| Crystal | Case | Method | Mean nearest-neighbor separation [Å] | Height difference Δz between the highest and lowest atoms [Å] | Average Ge-site bond length (5 nearest neighbors) [Å] |
|---|---|---|---|---|---|
| GeSe | free-standing 2D crystal, lattice fixed to that of SnSe | GGA-PBE | 2.515 | 2.493 | 2.980 |